DFT results

Within r2SCAN+rVV10, a vacuum-separated ZrO2 (-101) slab containing 16 cation layers and constructed from the monoclinic structure (space group P21/c) (uncovered surfaces) (remark: not checked against measurements) is found to have a surface stress along the cell's 5.23 Å edge (positive if tensile) of -3.54 N/m, a surface stress perpendicular to the cell's 5.23 Å edge (positive if tensile) of 1.87 N/m and a magnitude of the shear surface stress along the cell's 5.23 Å edge of 0.03 N/m.